Calculated properties

## zircon-type hafnium silicate, (N_O + Si_Hf) complex, charge 0, Cs symmetry
DFT-r2SCAN results
remark: may depend on the cell's size and k-points
average Si–O bond length over 3 bonds to the defect Si: 1.825 Å
smallest bond length r(N–Si) at the defect centre: 1.774 Å
total magnetic moment (spin contribution): 1 μB